Computed values

According to DFT-PBE, the (110) surface of TiCu2Al [P4mm] (4.1 Å film) has a mean NN distance of 2.499 Å, a slab thickness between the outermost nuclei of 2.688 Å and a shortest interatomic distance of 2.482 Å.
At the DFT-PBEsol level, the (010) surface plane of WTa₂ [Fmmm, orthorhombic] (6.9 Å thick film) shows a mean NN distance of 2.735 Å, a slab thickness between the outermost nuclei of 4.589 Å and a shortest interatomic distance of 2.708 Å.
At the DFT-PBEsol level, the (010) surface plane of ordered Hf₀.₅Zr₀.₅O₂ [Pmmn, orthorhombic] (5.4 Å thick film) shows a mean NN distance of 2.064 Å, a slab thickness between the outermost nuclei of 3.754 Å and a shortest interatomic distance of 2.024 Å.
According to DFT-PBE, the (100) surface plane of LaCoSi [P4/nmm, tetragonal] (6.1 Å thick film) has a mean NN distance of 2.482 Å, a slab thickness between the outermost nuclei of 4.566 Å and a shortest interatomic distance of 2.272 Å.
According to PBE+D3(BJ), a 2D sheet of indium monosulfide [R3m, rhombohedral] (number of layers: 2) has a mean NN distance of 2.536 Å, a thickness between the outermost atoms of 13.23 Å and a mean interlayer spacing ⟨d⟩ of 8.052 Å.
According to DFT-PBEsol, the (111) surface plane of RuGe₂ [Fm3̄m, cubic] (13.5 Å thick film) has a mean NN distance of 2.488 Å, a slab thickness between the outermost nuclei of 11.55 Å and a shortest interatomic distance of 2.461 Å.
According to DFT-PBEsol, the (101̄0) surface plane of ordered Sc₀.₅Ga₀.₅N [R3̄m, rhombohedral] (5.4 Å thick film) has a mean NN distance of 1.926 Å, a slab thickness between the outermost nuclei of 7.714 Å and a shortest interatomic distance of 1.837 Å.
At the DFT-PBEsol level, the (110) surface plane of Ru₂ZnSi [P4/mmm, tetragonal] (4.1 Å thick film) shows a mean NN distance of 2.483 Å, a slab thickness between the outermost nuclei of 2.217 Å and a shortest interatomic distance of 2.434 Å.
At the DFT-PBE level, the (112̄0) surface plane of ZnHgSeTe [R3m, rhombohedral] (6.6 Å thick film) shows a mean NN distance of 2.575 Å, a slab thickness between the outermost nuclei of 5.109 Å and a shortest interatomic distance of 2.459 Å.
At the DFT (LDA) level, the (110) surface plane of chalcopyrite copper gallium diselenide [I4̄2d, tetragonal] (3.9 Å thick film) shows a mean NN distance of 2.324 Å, a slab thickness between the outermost nuclei of 2.761 Å and a shortest interatomic distance of 2.294 Å.
According to DFT-PBEsol, a 2D sheet of TaMoTeSe₃ has a mean NN distance of 2.571 Å, a thickness between the outermost atoms of 3.544 Å, an a-axis length of 3.401 Å, a b-axis length of 5.903 Å, an average distance d_avg from Te to the 3 nearest atoms of 2.730 Å and an average distance d_avg from Se to the 3 nearest atoms of 2.555 Å.
At the DFT-PBEsol level, the (010) surface plane of Sc₂GaN₃ [Immm, orthorhombic] (4.5 Å thick film) shows a mean NN distance of 2.119 Å, a slab thickness between the outermost nuclei of 2.532 Å and a shortest interatomic distance of 2.087 Å.
According to DFT-PBEsol, the (100) surface plane of Si₂CGe [Pmn2₁, orthorhombic] (6.5 Å thick film) has a mean NN distance of 1.982 Å, a slab thickness between the outermost nuclei of 6.372 Å and a shortest interatomic distance of 1.789 Å.
At the DFT-PBEsol level, the (001) surface plane of titanium nitride (6.3 Å thick film) shows a mean NN distance of 2.041 Å, a slab thickness between the outermost nuclei of 4.346 Å and a shortest interatomic distance of 1.974 Å.
According to DFT-PBEsol, the (110) surface plane of Mo₃MnAl₂ [P4mm, tetragonal] (6.6 Å thick film) (remark: doubtful) has a mean NN distance of 2.525 Å, a slab thickness between the outermost nuclei of 4.769 Å and a shortest interatomic distance of 2.335 Å.
At the DFT-PBEsol level, the (112̄0) surface plane of AlB2-type scandium diboride (4.7 Å thick film) shows a mean NN distance of 1.960 Å, a slab thickness between the outermost nuclei of 3.324 Å and a shortest interatomic distance of 1.665 Å.
According to DFT-PBE, the (010) surface plane of Hf₂Nb₃ [Fmmm, orthorhombic] (9.8 Å thick film) has a mean NN distance of 2.810 Å, a slab thickness between the outermost nuclei of 7.597 Å and a shortest interatomic distance of 2.645 Å.
At the DFT-PBEsol level, a (100) film of Sn (about 9 Å thick, with Al for the outermost Sn) shows a mean NN distance of 2.906 Å, a thickness between the outermost atoms of 4.902 Å and a d_NN between a substituted site and the rest of the film of 2.911 Å.
According to DFT-r2SCAN, the (010) surface plane of baddeleyite-type hafnium oxide (7.7 Å thick film) has a mean NN distance of 2.002 Å, a slab thickness between the outermost nuclei of 6.717 Å and a shortest interatomic distance of 1.907 Å.
At the DFT-PBE level, the (100) surface of VWN2 [Imm2] (8.5 Å film) shows a mean NN distance of 2.062 Å, a slab thickness between the outermost nuclei of 6.893 Å and a shortest interatomic distance of 1.977 Å.
At the DFT-PBEsol level, the (101̄0) surface plane of LiCd [R3̄m, rhombohedral] (5.2 Å thick film) shows a mean NN distance of 2.807 Å, a slab thickness between the outermost nuclei of 4.212 Å and a shortest interatomic distance of 2.727 Å.
At the DFT-PBEsol level, the (101̄0) surface plane of K₂Sb₂HfS₆ [P3̄, trigonal] (5.9 Å thick film) shows a mean NN distance of 2.610 Å, a slab thickness between the outermost nuclei of 4.503 Å and a shortest interatomic distance of 2.480 Å.
At the DFT-PBEsol level, the (001) surface plane of TiTaSi₄ [P2/c, monoclinic] (4.1 Å thick film) shows a mean NN distance of 2.444 Å, a slab thickness between the outermost nuclei of 3.035 Å and a shortest interatomic distance of 2.381 Å.
According to DFT-PBE, the (010) surface of PtPdSi2 [P21/m] (3.6 Å film) has a mean NN distance of 2.424 Å, a slab thickness between the outermost nuclei of 2.579 Å and a shortest interatomic distance of 2.414 Å.
According to DFT-PBE, the (010) surface of MgCdZn4O6 [Cm] (15.1 Å film) has a mean NN distance of 1.984 Å, a slab thickness between the outermost nuclei of 13.89 Å and a shortest interatomic distance of 1.872 Å.
At the DFT (LDA) level, the (11-20) surface of KScO2 [R-3m] (7.9 Å film) shows a mean NN distance of 2.166 Å, a slab thickness between the outermost nuclei of 6.989 Å and a shortest interatomic distance of 1.960 Å.
At the DFT-PBE level, the (112̄0) surface plane of SnPbSi₆ [R3m, rhombohedral] (8.2 Å thick film) shows a mean NN distance of 2.455 Å, a slab thickness between the outermost nuclei of 7.501 Å and a shortest interatomic distance of 2.310 Å.
At the DFT-PBEsol level, the (100) surface plane of orthorhombic Ni₃Sn₂ (10.6 Å thick film) shows a mean NN distance of 2.506 Å, a slab thickness between the outermost nuclei of 9.763 Å and a shortest interatomic distance of 2.404 Å.
At the DFT (LDA) level, the (110) surface plane of Al₂Ru [Fm3̄m, cubic] (8.2 Å thick film) shows a mean NN distance of 2.457 Å, a slab thickness between the outermost nuclei of 6.336 Å and a shortest interatomic distance of 2.435 Å.
According to rev-vdW-DF2, a 2D sheet of ordered Sn₀.₅Ge₀.₅Se [Pmc2₁, orthorhombic] (number of layers: 2) has a mean NN distance of 2.634 Å, a thickness between the outermost atoms of 8.451 Å and a mean interlayer spacing ⟨d⟩ of 5.629 Å.
According to rev-vdW-DF2, a 2D sheet of 2H graphite (carbon) (number of layers: 5) has a mean NN distance of 1.423 Å, a thickness between the outermost atoms of 13.31 Å and a mean interlayer spacing ⟨d⟩ of 3.328 Å.
At the DFT-PBEsol level, the (110) surface plane of V₂MnFe [P4/mmm, tetragonal] (6.0 Å thick film) shows a mean NN distance of 2.395 Å, a slab thickness between the outermost nuclei of 4.094 Å and a shortest interatomic distance of 2.332 Å.